compound	space group	case	theory	result
Hf3Zr4In	Pmm2	-	MACE-MPA-0 (machine-learned potential)	VRH shear modulus G 38.79 GPa; Young's modulus (Voigt–Reuss–Hill average) 102.8 GPa
Ti2Co2GeSi	P-6	+1.5% uniaxial strain along [0001]	r2SCAN	mean lateral strain ε_lat -0.468 %
CdMg5S6	Cmm2	-	GLLB-SC	calculated VBM–CBM gap 1.5 eV
rhombohedral Zr2Ti3N5	R-3m, rhombohedral	+3% biaxial strain in the (0001) plane, other dimensions held	PBEsol	density of states within about 0.2 eV of the Fermi energy 0.411 states/eV per atom; strain energy 33.49 meV/atom; mean in-plane stress (negative in compression) 16.57 GPa